HfZrTi2Si4 [Pm], +1.5% biaxial strain in the (010) plane by SevenNet-l3i5 (machine-learned potential) → strain energy Es 5.062 meV per atom, mean in-plane stress σ∥ (positive = tensile) 3.209 GPa
zinc-blende SiC, (111) biaxial strain, ε = +0.5% by PET-OMat-S (machine-learned potential) → strain energy Es 0.916 meV per atom, mean in-plane stress σ∥ (positive = tensile) 2.766 GPa
cubic perovskite BaSnO3, -0.75% [110] uniaxial strain by PBEsol → strain energy Es 0.651 meV per atom, σ (uniaxial, tension positive) -1.841 GPa
TaVN2 [Pmm2, orthorhombic], -1% [100] uniaxial strain by revPBE → strain energy Es 2.509 meV per atom, σ (uniaxial, tension positive) -7.886 GPa